LDA run on SrBa₂S₃ (P3̄m1) finished: formation energy = -2.24 eV atom⁻¹
PBEsol run on Fe6Cu3PdNi2 (P4/mmm) finished: formation energy = 0.08 eV atom⁻¹